ωB97M-V/C-PCM//B3LYP-D4 predicts that aqueous-phase rupture of the Si–O linkage in SiF₃-OSi(OH)₃, a cluster mimicking SiO₂, by HF₂⁻ in the presence of NH₄⁺ (3 further explicit waters, etchant at 1 mol/L, its parts already together, associative path) (remark: this method missed its lab check; the change with temperature is unreliable) has a lg(k/s⁻¹) per bond from Eyring theory at 80 °C and c(preassociated etchant) = 1 mol/L of 8.7.
r²SCAN gives an O atom (bonded to 1 In and 2 Ga; 3.97 Å from the defect) at interstitial H (charge -1; as H on metal; nearest metals In at 1.9 Å, In at 1.9 Å, Ga at 2.5 Å, Ga at 2.6 Å and In at 3.2 Å) in In-Ga-O in the amorphous phase (In:Ga at. ratio 2:1) (remark: such values missed their lab check; a learned potential made the glass; usually not the lowest form at this charge; includes a lasting rearrangement of the glass) an oxygen-17 quadrupolar coupling C_Q of 5.96 MHz and an EFG tensor asymmetry of 0.49.
r²SCAN+rVV10 gives the reaction [C2H5O]* + Mo(CO)6 → [C2H5O]Mo(CO)5* + CO at a full inhibitor layer of ethanol (bound by EtOH → C2H5O* + ½ H2; 5.9 per nm²) on Mo(110) (clean surface) (1.54 nm² cell) (remark: not checked against measurements; the separated products may be too high) a reaction energy between isolated reactants and isolated products of -1.04 eV.
r²SCAN-D4//ωB97X-D3(BJ) gives the polar dissociation of an isolated CF₃CH=CHF molecule to CF₃CHCH⁺ and F⁻ by electron impact (parent molecule: (E)-1,3,3,3-tetrafluoropropene) (remark: not checked against measurements) a thermodynamic threshold energy at 0 K of 11.23 eV.
r²SCAN predicts that the N primary knock-on atom (PKA) in Si₃N₄ (silicon nitride) (β-Si3N4 structure, on a threefold axis, bonded to 3 Si, 182-atom cell at 0 K, kicked along [-0.81 1 -0.19 -0.42], 18° from pointing at a bonded neighbour, on a line that passes 0.6 Å from the Si atom 1.6 Å ahead, one trajectory after a recoil of 32.6 eV) (remark: not checked against measurements) has a total formation energy of the relaxed residual defects of 9.64 eV.
PBEsol predicts that a single Ti adatom on θ-TaN(0001), with a full layer of NH in the places of the next N (including any reaction with the surface) (remark: the same calculation in r2SCAN+rVV10 missed its lab check; it reacts with the surface, and a lower structure may well be missing; an idealized termination) has a single-atom adsorption strength relative to the gas-phase atom (higher = more strongly bound) of 7.15 eV.
ωB97X-D3(BJ) predicts that gaseous CHFI2⁻ (doublet, anion of: fluorodiiodomethane) has a maximum F–C–I valence angle of 110 °, a minimum bond angle θ(H–C–I) of 95 °, a maximum H–C–I valence angle of 108 ° and an iodine–carbon–iodine angle of 122 °.
vdW-DF2 predicts that BMe3 adsorbed on bare Ir(111) (coverage 0.98 per nm², reacted: split into BC2H6 (on Ir) and CH3 (on Ir), 1 B-C bond opened) (remark: the same calculation in r2SCAN+rVV10 missed its lab check; other products may be lower) has a reactive adsorption energy from the gas (negative if exothermic) of -0.32 eV.
a mean-field microkinetic model on r²SCAN+rVV10//rev-vdW-DF2 (worse than guessing on published processes) gives thermal ALD of RhAl on Al/Rh-terminated RhAl(110) from [RhCl(CO)2]2, then AlH(CH3)2 (doses: 10 Pa for 2 s then 100 Pa for 10 s, with 5 s purges) (remark: this model missed its lab check; growth from the precursor alone may be false; the model has no sink for the precursor's carbon, so any that stays limits growth; self-limited growth, off the film's composition, with solid C favoured) a net growth per cycle of aluminum at a deposition temperature of 100 °C of 0.38 atoms/nm², a net growth per cycle of rhodium at a deposition temperature of 100 °C of 0.69 atoms/nm², a net growth per cycle of aluminum at a deposition temperature of 200 °C of 1.1 atoms/nm², a net growth per cycle of rhodium at a deposition temperature of 200 °C of 21 atoms/nm², a net growth per cycle of aluminum at a deposition temperature of 300 °C of 5.3 atoms/nm² and a net growth per cycle of rhodium at a deposition temperature of 300 °C of 19 atoms/nm².
rev-vdW-DF2 gives the elementary step SiCl₃I* + * → SiCl₂I* + Cl* on C54-TiSi₂(111) with Si termination (remark: not checked against measurements) a reaction energy with each species adsorbed separately of -0.89 eV.
ωB97M-V//ωB97X-D3(BJ) predicts that gaseous Te(SiH3) (name: (silyl)tellurium) has a Te 5p AO contribution to the ionized MO (vertical ionization) of 94 %, a H 1s AO contribution to the ionized MO (vertical ionization) of 5 % and an RMS radius of the vertically ionized orbital of 1.7 Å.
r²SCAN+rVV10 gives a surface O atom (bonded to H and 2 Al, and to Zn of the adsorbate; donating 2 H bonds to O; level with the adsorbate-free surface's top heavy atom; one of 2 alike) beside intact adsorbed ZnCl2 on hydroxylated α-Al2O3(0001), with 15.3 bridging OH per nm² (coverage 0.73 per nm²) an oxygen–hydrogen bond length of 0.99 Å, a minimum O–Al bond length of 1.87 Å, a maximum O–Al bond length of 2.00 Å, an O–Zn(ads) bond length of 2.06 Å and a d_min(H···O) as H-bond donor of 1.93 Å.
CCSD(T)//PBE0-D3(BJ) gives the gas-phase reaction Mo(O)HBr3 → MoOBr2 + HBr (remark: not checked against measurements) an enthalpy change of the reaction at 298 K of 67.1 kJ mol⁻¹.
rev-vdW-DF2 gives cyclo[C(CHCH₂)CHCHCHCHCH](ads) on Ru(10-11) a change in zero-point energy upon adsorption of -0.07 eV, a net adsorbate charge (Bader partitioning of the electron density) of -0.68 e, a ΔΦ upon adsorption (1 adsorbate per 0.93 nm²) of -1.12 eV and a highest harmonic vibrational frequency of the adsorbate of 3088 1/cm.
ωB97X-D3(BJ) gives the metathesis reaction SiBr₄ + AlH₃ → SiHBr₃ + AlH₂Br in the gas phase a singlet TS entropy with respect to the isolated reactants (step 2 of 2, 298 K, 1 bar) of -140.8 J/(mol K) and a zero-point vibrational energy (ZPVE) of the transition state relative to the separated reactants for singlet step 2 of 2 of 12.7 kJ mol⁻¹.
transition-state theory on HSE06-D3(BJ)//r²SCAN+rVV10 gives Si2Cl6 adsorbed on methyl-functionalized amorphous SiO₂ (model of SiOCH) with 2.8 Si-CH₃/nm² and 1.4 OH/nm² (1.45 nm² cell, gas at 10 Pa) (remark: not checked against measurements; one patch of a glass that a learned potential made; the slab may have a lower form) a log10 of the equilibrium fractional coverage by the intact molecule at 250 °C, ignoring reactions of -6.9.